Calculated properties

Formula, Space group, System, Method, Remark, Result
Ca3Ga2O6, I4/mmm, +2% uniaxial deformation along [100], PET-OMat-S (machine-learned potential), -, "energy relative to the unstrained cell 0.523 meV/atom; uniaxial stress, positive in tension 0.672 GPa"
NbW7, P4/mmm, +3.6% uniaxial deformation along [110], SevenNet-0 (machine-learned potential), -, "energy relative to the unstrained cell 7.957 meV/atom; uniaxial stress, positive in tension 4.271 GPa"
VAu, P4/mmm, +3% uniaxial deformation along [001], SevenNet-l3i5 (machine-learned potential), -, "energy relative to the unstrained cell 3.336 meV/atom; uniaxial stress, positive in tension 2.475 GPa"
InAlPSb, P21/m, (001) in-plane biaxial strain of -2%, DFT-r2SCAN, doubtful, energy relative to the unstrained cell 6.500 meV/atom
Pb2Sn2HgS5, Cm, +1% biaxial strain in the (001) plane, PET-OMat-S (machine-learned potential), -, "energy relative to the unstrained cell 0.738 meV/atom; mean in-plane stress, positive in tension 0.435 GPa"
TiNi2Pt, P4/mmm, (001) in-plane biaxial strain of -1.5%, EAM (force field), doubtful: it relaxed to a cell whose proportions differ from the given one's by over 8%, "energy relative to the unstrained cell 1.855 meV/atom; mean in-plane stress, positive in tension -1.566 GPa"
ScNiCr2O6, R3, -3.6% uniaxial deformation along [11-20], MACE-MPA-0 (machine-learned potential), -, "energy relative to the unstrained cell 9.443 meV/atom; uniaxial stress, positive in tension -7.926 GPa"
LiNbO3-type TiMnO3, -, (0001) in-plane biaxial strain of -1.6%, DFT-r2SCAN, doubtful, energy relative to the unstrained cell 6.261 meV/atom
SrPb2SnTe3S, Pm, +1% uniaxial deformation along [100], PET-OMAD-S (machine-learned potential), -, "energy relative to the unstrained cell 0.305 meV/atom; uniaxial stress, positive in tension 0.304 GPa"
SnGe2SeTe2, P-3m1, (11-20) in-plane biaxial strain of +2%, PET-MAD-S 1.6 (machine-learned potential), -, "energy relative to the unstrained cell 5.951 meV/atom; mean in-plane stress, positive in tension 1.704 GPa"
HgTa2O6, P42/mnm, -1.5% biaxial strain in the (001) plane, SevenNet-l3i5 (machine-learned potential), -, "energy relative to the unstrained cell 4.194 meV/atom; mean in-plane stress, positive in tension -3.400 GPa"
CdZn4SeTe4, Cm, under +1.2% shear between [0001] and [1-100], Stillinger-Weber (force field), -, energy relative to the unstrained cell 0.284 meV/atom; shear stress 0.269 GPa
Sb2RuFeO6, Cm, -1.5% uniaxial deformation along [100], CHGNet 0.3.0 (machine-learned potential), doubtful: it relaxed to a cell whose proportions differ from the given one's by over 8%, "energy relative to the unstrained cell 0.538 meV/atom; uniaxial stress, positive in tension -0.782 GPa"
Ga7AlAs2Sb6, Pm, (001) in-plane biaxial strain of +0.8%, PET-OMAD-S+D3(BJ) (machine-learned potential), -, "energy relative to the unstrained cell 0.803 meV/atom; mean in-plane stress, positive in tension 0.608 GPa"
WMoS3Se, -, "free-standing 2D crystal, uniaxial strain of +2% in the sheet plane, transverse to the shortest primitive vector, no Poisson relaxation", DFT-PBEsol, -, "energy relative to the unstrained cell 4.883 meV/atom; uniaxial stress, positive in tension 2.634 N/m"
Sr3LaRuZnO8, Amm2, "+1.6% (100) biaxial strain, out-of-plane dimension fixed", MACE-MPA-0+D3(BJ) (machine-learned potential), -, "energy relative to the unstrained cell 5.788 meV/atom; mean in-plane stress, positive in tension 3.932 GPa"
AuRhSe2, P63/mmc, under +2.25% shear between [0001] and [11-20], mBEEF, -, energy relative to the unstrained cell 0.587 meV/atom; shear stress 0.384 GPa
Ga6P2AsSb3, P3m1, -1% biaxial strain in the (0001) plane, DFT-PBEsol, -, "energy relative to the unstrained cell 2.131 meV/atom; mean in-plane stress, positive in tension -1.423 GPa"
4H hexagonal Ag, -, "uniaxial ε_[0001] = -3%, ε_⊥ = 0", DFT-r2SCAN, "doubtful: the k-mesh, or the interpolation on it, may be too coarse", "energy relative to the unstrained cell 9.086 meV/atom; uniaxial stress, positive in tension -5.525 GPa"
LaPt4CuGa2, C2/m, (001) in-plane biaxial strain of +1.5%, SevenNet-l3i5 (machine-learned potential), -, "energy relative to the unstrained cell 4.800 meV/atom; mean in-plane stress, positive in tension 2.844 GPa"
V3Mo2Cr4, P-3m1, under +1.5% shear between [1-100] and [11-20], PET-OMat-S (machine-learned potential), -, energy relative to the unstrained cell 0.689 meV/atom; shear stress 1.136 GPa
Zr4NO, I41md, -3% uniaxial deformation along [001], DFT-PBEsol, -, "energy relative to the unstrained cell 14.10 meV/atom; uniaxial stress, positive in tension -9.589 GPa"
YZrTiNi9, R3m, +2% biaxial strain in the (0001) plane, SevenNet-0 (machine-learned potential), -, "energy relative to the unstrained cell 8.254 meV/atom; mean in-plane stress, positive in tension 4.765 GPa"
YFe2Ge2, I4/mmm, (001) in-plane biaxial strain of +0.75%, MACE-MPA-0 (machine-learned potential), -, "energy relative to the unstrained cell 0.437 meV/atom; mean in-plane stress, positive in tension 0.546 GPa"